Q: What does HSE06 give for tetragonal Rb₂GeBr₂I₂ (No. 139)?
A: The CBM effective mass is 0.21 m_e.

Q: What does vdW-DF-cx give for tetragonal CaPbTe₂ (No. 123)?
A: The calculated band gap is 1.07 eV.